{"compound": "4H-SiC", "space_group": "P63mc", "system": "vanadium (V, which isn't a vacancy) on Si's site next to interstitial H, 4H polytype, charge +1, spin 1/2, on the quasi-cubic site of Si, about C1 symmetry, nucleus: C with 3 Si at 1.86 Å and 1 V at 1.98 Å, 1.98 Å from the atom with the most spin", "method": "DD-PBE0 on HSE06 geometries", "isotropic ¹³C hyperfine coupling a [MHz]": -11.2, "axial ¹³C hyperfine coupling b (A∥ = a + 2b) [MHz]": 4.09, "net spin on the atom (in its Voronoi cell) [electrons]": 0.027}
{"compound": "cubic diamond (C)", "system": "nitrogen-oxygen pair (N_C–O_C), charge 0, spin 1/2, about Cs symmetry, nucleus: C with 4 C at 1.47 to 1.55 Å, 1.47 Å from the atom with the most spin, mean of 2 alike", "method": "r2SCAN on HSE06 geometries", "remark": "in a test radical the isotropic part was over 25% off the all-electron value", "isotropic ¹³C hyperfine coupling a [MHz]": -30.4, "axial ¹³C hyperfine coupling b (A∥ = a + 2b) [MHz]": 1.06}